GaF3 (bulk) (R-3c), etch reaction GaF3(s) + 3 H(Me2amd)(g) → Ga(Me2amd)3(g) + 3 HF(g) (Me2amd = N,N'-dimethylacetamidinate) / rev-vdW-DF2//r2SCAN+rVV10 (remark: only r2SCAN+rVV10 has a lab check's verdict) / energy of the overall reaction per atom removed 2.32 eV
β-ZrF4(100) with one added ZrF4 unit, reaction Zr* + 4 F* + CF3COOH(g) → ZrF3(CF3COO)(g) + HF(g) at the added Zr atom (originally bonded to 6 F), 1.54 nm² cell / ωB97M-V//r2SCAN+rVV10 (remark: r2SCAN+rVV10 missed its lab check on which materials etch) / energy of the overall reaction per atom removed 2.30 eV
fluorinated (-111) facet of m-HfO2 carrying 18.3 F per square nanometre, reaction Hf* + 4 F* + 3 C2H6(g) → Hf vacancy + HfF(C2H5)3(g) + 3 HF(g) at a top Hf atom (originally bonded to 6 F; already out on the surface, 6.3 Å from its lattice site), reconstructed surface, 1.31 nm² cell / r2SCAN+rVV10 (remark: this method missed its lab check on which materials etch; the surface has many rebuilt forms, and lower ones may exist; the surface is metastable, as it has a lower form) / energy of the overall reaction per atom removed 10.06 eV
F-terminated wurtzite ZnO(10-10) with 11.9 F/nm², reaction Zn* + 2 F* + 2 Hacnac(g) → Zn vacancy + Zn(acnac)2(g) + 2 HF(g) (acnac = 4-iminopent-2-en-2-olate) at a top Zn atom (originally bonded to 4 F and 1 O), 1.34 nm² surface cell / ωB97M-V//r2SCAN+rVV10 (remark: r2SCAN+rVV10 missed its lab check on which materials etch; the surface is metastable, as it has a lower form) / energy of the overall reaction per atom removed 1.71 eV
fluorinated β-Ga2O3(010) with 11.6×10¹⁴ F/cm², reaction Ga* + 3 F* + 3 NH3(g) → Ga vacancy + Ga(NH2)3(g) + 3 HF(g) at a top Ga atom (originally bonded to 3 F and 2 O), 1.37 nm² surface cell / RPBE//r2SCAN+rVV10 (remark: r2SCAN+rVV10 missed its lab check on which materials etch; the surface is metastable, as it has a lower form) / energy of the overall reaction per atom removed 3.71 eV
α-PdCl2(110), reaction Pd* + 2 Cl* + 2 CF3COOH(g) → Pd vacancy + Pd(CF3COO)2(g) + 2 HCl(g) at a top Pd atom (originally bonded to 4 Cl), 1.55 nm² surface cell / r2SCAN+rVV10 (remark: this method missed its lab check on which materials etch) / energy of the overall reaction per atom removed 4.89 eV
α-AlF3(01-12) at its sixfold site, reaction Al* + 3 F* + 2 C2H6(g) → Al vacancy + AlF(C2H5)2(g) + 2 HF(g) at a top Al atom (originally bonded to 6 F), 1.92 nm² cell / r2SCAN+rVV10 (remark: this method missed its lab check on which materials etch) / energy of the overall reaction per atom removed 9.77 eV
bulk ZnF2 (P42/mnm), etch reaction ZnF2(s) + 2 CF3COOH(g) → Zn(CF3COO)2(g) + 2 HF(g) / ωB97M-V//r2SCAN+rVV10 (remark: only r2SCAN+rVV10 has a lab check's verdict) / energy of the overall reaction per atom removed 2.25 eV
HfF4 (bulk) (C2/c), etch reaction HfF4(s) + 4 H2O(g) → Hf(OH)4(g) + 4 HF(g) / RPBE//r2SCAN+rVV10 (remark: only r2SCAN+rVV10 has a lab check's verdict) / energy of the overall reaction per atom removed 2.87 eV
(111) surface of CdF2, reaction Cd* + 2 F* + 2 HNMe2(g) → Cd vacancy + Cd(NMe2)2(g) + 2 HF(g) at a top Cd atom (originally bonded to 7 F), 1.50 nm² surface cell / rev-vdW-DF2//r2SCAN+rVV10 (remark: r2SCAN+rVV10 missed its lab check on which materials etch) / energy of the overall reaction per atom removed 4.98 eV
fluorinated (110) surface of rutile SnO2 bearing 9.3 F atoms per nm², reaction Sn* + 4 F* + 3 H(Me2amd)(g) → Sn vacancy + SnF(Me2amd)3(g) + 3 HF(g) (Me2amd = N,N'-dimethylacetamidinate) at a top Sn atom (originally bonded to 5 O and 1 F), 1.29 nm² surface cell / RPBE//r2SCAN+rVV10 (remark: r2SCAN+rVV10 missed its lab check on which materials etch; sensitive to the slab's thickness) / energy of the overall reaction per atom removed 3.57 eV
(-111) surface of HfF4, reaction Hf* + 4 F* + Si(CH3)3(OCH3)(g) → Hf vacancy + HfF3(OCH3)(g) + SiF(CH3)3(g) at a top Hf atom (originally bonded to 6 F), 1.78 nm² surface cell / r2SCAN+rVV10 (remark: this method missed its lab check on which materials etch) / energy of the overall reaction per atom removed 2.78 eV